Computed values

CaAu2SiSe4 (I222) | MS0 | hole mass (harmonic mean over directions) 0.677 m_e
Bi2OS2 (P4/nmm), -2.25% biaxial strain in the (001) plane | LDA | hole mass (harmonic mean over directions) 0.169 m_e